| crystal | symmetry | system | functional | remark | result |
|---|---|---|---|---|---|
| AgCu3O2 | R-3m | self-trapped hole | DFT-r2SCAN | no self-trapped carrier was found | energy gain of the trapped state over the delocalized state 0.00 eV |
| rhombohedral MgAl2TiO6 | R3 | self-trapped electron | DFT-r2SCAN | - | energy gain of the trapped state over the delocalized state 0.86 eV; depth of the level below the bottom of the conduction band 1.87 eV; lattice deformation energy 1.01 eV; hopping activation energy E_a 0.30 eV |
| rhombohedral CdInPSe | R3m | self-trapped hole | r2SCAN+rVV10 | no self-trapped carrier was found | energy gain of the trapped state over the delocalized state 0.00 eV |
| rhombohedral NaSmSe2 | R-3m | self-trapped hole | r2SCAN+rVV10 | no self-trapped carrier was found | energy gain of the trapped state over the delocalized state 0.00 eV |
| scheelite-type SrZnF4 | - | self-trapped electron | DFT-r2SCAN | - | energy gain of the trapped state over the delocalized state 0.64 eV; depth of the level below the bottom of the conduction band 3.27 eV; lattice deformation energy 2.63 eV |
| GeSiSe3 | C2/m | self-trapped hole | r2SCAN+rVV10 | no self-trapped carrier was found | energy gain of the trapped state over the delocalized state 0.00 eV |
| C12H18Al2Cl6S2 | C2/c | self-trapped electron | r2SCAN+rVV10 | - | energy gain of the trapped state over the delocalized state 1.07 eV; depth of the level below the bottom of the conduction band 2.65 eV; lattice deformation energy 1.58 eV |
| rhombohedral Si5O(PO4)6 | R-3 | self-trapped electron | DFT-r2SCAN | - | energy gain of the trapped state over the delocalized state 1.28 eV; depth of the level below the bottom of the conduction band 4.64 eV; lattice deformation energy 3.36 eV |
| cubic ordered In0.875Al0.125P | F-43m | self-trapped electron | r2SCAN+rVV10 | no self-trapped carrier was found | energy gain of the trapped state over the delocalized state 0.00 eV |
| monoclinic AgBO2 | Cc | self-trapped electron | DFT-r2SCAN | no self-trapped carrier was found | energy gain of the trapped state over the delocalized state 0.00 eV |
| hexagonal SrZr6O2F22 | P63mc | self-trapped hole | DFT-r2SCAN | The perfect crystal gains by a distortion that a defect or a carrier set off in another calculation, so it is probably unstable at 0 K, and these numbers are for the undistorted form | energy gain of the trapped state over the delocalized state 1.86 eV; energy level above the valence band maximum 3.68 eV; lattice deformation energy 1.82 eV |
| vysotskite (PdS) | - | self-trapped electron | DFT-r2SCAN | no self-trapped carrier was found | energy gain of the trapped state over the delocalized state 0.00 eV |
| monoclinic SnPO3F | P21/c | self-trapped electron | r2SCAN+rVV10 | - | energy gain of the trapped state over the delocalized state 0.50 eV; depth of the level below the bottom of the conduction band 2.06 eV; lattice deformation energy 1.56 eV |
| CuPt-ordered In0.5Ga0.5P | - | self-trapped electron | DFT-r2SCAN | no self-trapped carrier was found | energy gain of the trapped state over the delocalized state 0.00 eV |
| ZnInAlO4 | Cmcm | self-trapped electron | DFT-r2SCAN | no self-trapped carrier was found | energy gain of the trapped state over the delocalized state 0.00 eV |
| GaAlN2 | Pmc21 | self-trapped electron | DFT-r2SCAN | no self-trapped carrier was found | energy gain of the trapped state over the delocalized state 0.00 eV |
| LaVO4 | P21/c | self-trapped electron | DFT-r2SCAN | - | energy gain of the trapped state over the delocalized state 0.87 eV; depth of the level below the bottom of the conduction band 1.86 eV; lattice deformation energy 0.99 eV; hopping activation energy E_a 0.35 eV |
| Zn2SiO4 phase III | - | self-trapped hole | DFT-r2SCAN | - | energy gain of the trapped state over the delocalized state 0.57 eV; energy level above the valence band maximum 1.87 eV; lattice deformation energy 1.30 eV |
| YAG (Y3Al5O12) | - | self-trapped electron | DFT-r2SCAN | - | energy gain of the trapped state over the delocalized state 0.25 eV; depth of the level below the bottom of the conduction band 1.03 eV; lattice deformation energy 0.78 eV |
| CuGaTeSe | Cc | self-trapped electron | r2SCAN+rVV10 | no self-trapped carrier was found | energy gain of the trapped state over the delocalized state 0.00 eV |
| monoclinic Rb6InP3S14 | C2/c | self-trapped hole | r2SCAN+rVV10 | - | energy gain of the trapped state over the delocalized state 0.35 eV; energy level above the valence band maximum 1.26 eV; lattice deformation energy 0.91 eV |
| Cu3POSe3 | Cm | self-trapped electron | DFT-r2SCAN | no self-trapped carrier was found | energy gain of the trapped state over the delocalized state 0.00 eV |
| monoclinic C15H12Br2N2O3 | Cc | self-trapped hole | r2SCAN+rVV10 | - | energy gain of the trapped state over the delocalized state 0.18 eV; energy level above the valence band maximum 0.48 eV; lattice deformation energy 0.30 eV |
| rhombohedral SrCaNF | R3m | self-trapped electron | DFT-r2SCAN | no self-trapped carrier was found | energy gain of the trapped state over the delocalized state 0.00 eV |
| orthorhombic Sr3AlP3 | Cmce | self-trapped hole | r2SCAN+rVV10 | no self-trapped carrier was found | energy gain of the trapped state over the delocalized state 0.00 eV |
| monoclinic CaO2 | C2/c | self-trapped electron | DFT-r2SCAN | - | energy gain of the trapped state over the delocalized state 2.43 eV; depth of the level below the bottom of the conduction band 4.03 eV; lattice deformation energy 1.60 eV |
| zincblende GaP | F-43m | self-trapped electron | DFT-r2SCAN | no self-trapped carrier was found | energy gain of the trapped state over the delocalized state 0.00 eV |
| cubic BiCoSe | P213 | self-trapped electron | DFT-r2SCAN | no self-trapped carrier was found | energy gain of the trapped state over the delocalized state 0.00 eV |
| HfS3 | Cmcm | self-trapped hole | r2SCAN+rVV10 | no self-trapped carrier was found | energy gain of the trapped state over the delocalized state 0.00 eV |
| Ba2CaUO6 | C2/m | self-trapped hole | DFT-r2SCAN | - | energy gain of the trapped state over the delocalized state 0.39 eV; energy level above the valence band maximum 1.02 eV; lattice deformation energy 0.63 eV |
| BaTeO3 | P21/m | self-trapped electron | DFT-r2SCAN | the carrier may be free | energy gain of the trapped state over the delocalized state 0.51 eV; depth of the level below the bottom of the conduction band 1.33 eV; lattice deformation energy 0.82 eV |
| Ag3Cu3P2S8 | P1 | self-trapped electron | DFT-r2SCAN | no self-trapped carrier was found | energy gain of the trapped state over the delocalized state 0.00 eV |